Computed values

a-Si3N4 with 4.3 NH2/nm² and 4.3 NH/nm², reaction N-H* + Ru(EtCp)(dmpd) → N-Ru(dmpd)* + EtCpH (Ru(EtCp)(dmpd) = (2,4-dimethylpentadienyl)(ethylcyclopentadienyl)ruthenium) at a full inhibitor layer of acetic acid (bound by AcOH + NH2* → C2H3O2* + NH3; 4.3 per nm²), 1.16 nm² slab cell, gas phase at 10 Pa by transition-state theory on ωB97M-V//r2SCAN+rVV10 (remark: not checked against measurements; a spectator ligand has slipped on or left its metal; its edge-sharing tetrahedra may be unusually reactive; one patch of a glass that a learned potential made; the slab has a lower form; with estimated vibrations) -> common logarithm of the net per-site reaction rate in s⁻¹ at 150 °C, competition from other reactions ignored -35.7, common logarithm of the net per-site reaction rate in s⁻¹ at 250 °C, competition from other reactions ignored -29.3, common logarithm of the net per-site reaction rate in s⁻¹ at 350 °C, competition from other reactions ignored -24.9